| Crystal | Symmetry | Case | Functional | Result |
|---|---|---|---|---|
| Ti5Si3N | P63/mcm, no. 193 | (10-11) facet | r2SCAN | surface formation energy 2.24 J/m^2 |
| NiBi2O4 | P4/ncc, no. 130 | - | r2SCAN | E_form -1.24 eV atom⁻¹ |